DFT results

Crystal & Space group & System & Functional & Remark & Result \\
\hline
TiMoVN$_3$ & #44 & - & r²SCAN & - & longest center-to-vertex distance in the Ti coordination polyhedron 2.109 Å \\
Mg$_2$LaNbO$_6$ & #225 & - & SevenNet-l3i5 (machine-learned potential) & - & E$_{form}$ -2.03 eV atom⁻¹ \\
Sc2In2GaN5 & R3m & - & PET-OMat-S (machine-learned potential) & - & average volume per atom 11.8 Å³ per atom \\
NaAsNBr & #160 & - & r²SCAN & doubtful & direction-averaged hole mass m$_h$ (harmonic mean) 0.632 m0 \\
Ga$_6$AlAs$_6$Sb & #8 & (001) biaxial strain, ε = -0.8% & HSE06@PBE & - & computed band gap 1.04 eV \\
CoNiGeSi & Pmm2 & -1.2% biaxial strain in the (010) plane & PET-OMat-S (machine-learned potential) & doubtful: it relaxed to a cell whose proportions differ from the given one's by over 8% & total energy per atom referenced to zero strain 1.945 meV/atom; average in-plane normal stress (+ tensile, − compressive) -2.019 GPa \\
Hg (mercury) & #191 & +1.6% [0001] uniaxial strain, lateral dimensions fixed & r²SCAN & - & nearest-neighbor distance averaged over all atoms 3.181 Å; shortest center-to-vertex distance in the Hg coordination polyhedron 3.144 Å; longest center-to-vertex distance in the Hg coordination polyhedron 3.540 Å \\
HfZr$_3$O$_8$ & #25 & (010) biaxial strain, ε = +2% & PBE & - & average volume per atom 11.8 Å³ per atom \\
Sc$_2$F$_3$Br$_3$ & #146 & - & SevenNet-0+D3(BJ) (machine-learned potential) & - & bulk modulus K 23 GPa \\
HfTiVN$_3$ & #107 & (001) biaxial strain, ε = -0.5% & optB88-vdW & - & computed band gap 0.00 eV \\
CuInI$_4$ & #10 & - & LDA & doubtful: it includes the strain energy of another functional's geometry & E$_{form}$ -0.64 eV atom⁻¹ \\
TiNb$_2$MoN$_4$ & #164 & (0001) biaxial strain, ε = -0.5% & rev-vdW-DF2 & - & N(E) within ~0.2 eV of E$_F$ 0.390 states/eV per atom \\
ScTaC$_2$ & #194 & (11$\bar{2}$0) biaxial strain, ε = +0.5% & PBE & - & unit-cell parameter a 3.236 Å; lattice constant c 10.50 Å; density 8.751 g/cm^3; nearest-neighbor distance averaged over all atoms 2.258 Å; shortest center-to-vertex distance in the Sc coordination polyhedron 2.319 Å; longest center-to-vertex distance in the Sc coordination polyhedron 2.327 Å \\
Na$_3$SbS$_3$ (sodium thioantimonite) & #161 & under 2 GPa & PBEsol & - & direction-averaged hole mass m$_h$ (harmonic mean) 0.788 m0 \\
InGa$_3$Al$_2$N$_6$ & #115 & biaxially strained by +3% in the (001) plane, cell otherwise fixed & PBE & - & total energy per atom referenced to zero strain 23.69 meV/atom; average in-plane normal stress (+ tensile, − compressive) 9.895 GPa \\
Lu$_3$ZrTe$_4$ & #221 & - & PET-OMAD-S (machine-learned potential) & - & average volume per atom 26.4 Å³ per atom \\